Calculated properties

PBEsol run on Mo2CrN3 (space group Cmc21), +2.4% biaxial strain in the (001) plane finished: unit-cell edge length a = 2.851 Å, b lattice parameter = 14.87 Å, cell parameter along the c axis = 5.374 Å, mass density = 8.336 g/cc, average nearest-neighbour interatomic distance = 2.099 Å, shortest center-to-vertex distance in the Mo coordination polyhedron = 2.126 Å
PW91 run on AlB3P4 (space group P-43m), +4.5% uniaxial strain along [111], other dimensions held finished: m_e* = 0.35 m0
HSEsol run on Sb2SeTe2, freestanding sheet (remark: doubtful) finished: electron affinity χ = 4.30 eV
MS2 run on ordered SnS0.5Te0.25Se0.25 (space group Pm) finished: calculated E_g = 0.20 eV
MACE-MPA-0 (machine-learned potential) run on Co3Ni4Sn4 (space group P3m1) finished: mean atomic volume = 14.6 Å^3/atom
MACE-MPA-0 (machine-learned potential) run on ordered In0.5Ga0.25Al0.25P (space group Pmm2) (remark: without LO-TO splitting) finished: highest Γ-point phonon frequency = 394 cm^-1
SevenNet-l3i5 (machine-learned potential) run on Pb2ZrHfO6 (space group Amm2) (remark: without LO-TO splitting) finished: highest Γ-point phonon frequency = 691 cm^-1
PBEsol run on moganite (silica) (space group C2/c) finished: ΔE_f = -2.88 eV atom⁻¹ [measured: SiO2 (phase not stated): formation enthalpy = -908.3 kJ/mol (298 K)]
LDA+U run on sodium manganese trifluoride (space group Pm-3m) finished: magnetic moment = 0.00 μ_B/atom
LDA run on AuMn (space group Pm-3m) (remark: not the ground state) finished: mean atomic volume = 15.1 Å^3/atom
r2SCAN run on PbCuGd (space group P63/mmc) finished: calculated E_g = 0.00 eV
LDA run on SbVBr8 (space group P2), (010) in-plane biaxial strain of -1.5% finished: E_strain = 1.243 meV/atom, mean in-plane stress (negative in compression) = -0.486 GPa
PBEsol run on In4Cu (space group I4/mmm) finished: average DOS within approximately ±0.2 eV of the Fermi level = 0.395 states/eV per atom
r2SCAN run on Ga3Zr (space group I4/mmm) finished: average DOS within approximately ±0.2 eV of the Fermi level = 0.255 states/eV per atom, ⟨v_F⟩ = 8.033 10⁵ m/s
PBEsol run on Sc2SnSe4, freestanding sheet (remark: doubtful) finished: electron affinity χ = 5.15 eV
PET-OMat-S (machine-learned potential) run on PdNi3 (space group Pm-3m), cell parameters taken from PdPt3 finished: Hill-averaged shear modulus G_H = 27.64 GPa, Young's modulus (Voigt–Reuss–Hill average) = 60.78 GPa, second-order elastic constant C11 = 52.57 GPa, second-order elastic constant C12 = 11.67 GPa, second-order elastic constant C44 = 33.81 GPa, Voigt-Reuss-Hill Poisson ratio ν_VRH = 0.100